Formula  Symmetry  System  Method  Remark  Result
Zr4Ti2NbN7  R-3m  -  DFT (r2SCAN)  -  formation energy -1.79 eV per atom
Sr3AsSb  Pmmn, No. 59  -  MN12-SX  -  calculated widest gap near the Fermi level 1.505 eV; calculated gap between filled and empty levels 1.505 eV
Ga2Ni3La2  P2_1/m, No. 11  neutral Ni vacancy (6-fold site), pure-element reservoirs, 28-atom supercell  DFT-PBEsol  -  formation energy 1.15 eV
Mg6Ba6AsP5H6  P31m, No. 157  -  vdW-DF-cx  doubtful: it includes the strain energy of another functional's geometry  formation energy -0.93 eV per atom
SnHf3Se6Te2  Cm, No. 8  freestanding sheet, 1 monolayer  HSE06+D3(BJ)  doubtful: it includes the strain energy of another functional's geometry  formation energy -0.94 eV per atom
Al3In5As8  Cm, No. 8  neutral In vacancy (site 2 of 5), 32-atom simulation cell  mBEEF  doubtful: the moment doesn't fit the electron count, so bands are partly filled on this k-mesh  net spin moment of the cell 1.114 μB; largest spin moment on one atom 0.321 μB
TaFeMg2O6  R3, No. 146  -  TASK  not the ground state  largest spin moment on one atom 4.189 μB
B19 AuTi martensite  -  Hf replacing Ti, substituted fraction x = 1/16  DFT (r2SCAN)  -  substitution energy -0.01 eV
LaSc3Zn4  P4/mmm  Hf substituting for Sc (site 2 of 3), 1 in 12  PET-OMat-S (machine-learned potential)  -  substitution energy 0.79 eV
Pd3Al  I4/mcm  Ge substituting for Al, 1 in 8  hybrid DFT (HSE06)  -  density of states within about 0.4 eV of the Fermi level 0.327 states/eV per atom
Sn4Ir4Sr3  I-42m, No. 121  neutral Sn antisite on the Ir site, pure-element reservoirs, 33-atom supercell  DFT-PBEsol  -  formation energy 0.98 eV
Al2In3Ti3  P-62m, No. 189  (10-10)-oriented surface, 12.8 Å thin film  r2SCAN+rVV10  -  density of states within about 0.2 eV of the Fermi level 0.644 states/eV per atom
Al3In2PSb4  Imm2, No. 44  Ge replacing Sb (site 2 of 4), substituted fraction x = 1/20  hybrid DFT (HSE06)  -  calculated widest gap near the Fermi level 0.733 eV; calculated gap between filled and empty levels 0.000 eV
rhombohedral CuLaO3  -  -  DFT-PBEsol  -  density of states within about 0.4 eV of the Fermi level 0.267 states/eV per atom
K2CdSn  Cmcm  neutral Sn-on-Cd antisite, 32-atom cell  AM05  doubtful: the moment doesn't fit the electron count, so bands are partly filled on this k-mesh  net spin moment of the cell 1.128 μB; largest spin moment on one atom 0.138 μB
H6AsNO4  I-42d, No. 122  Si replacing As, substituted fraction x = 1/4  TASK  -  calculated widest gap near the Fermi level 6.398 eV; calculated gap between filled and empty levels 0.000 eV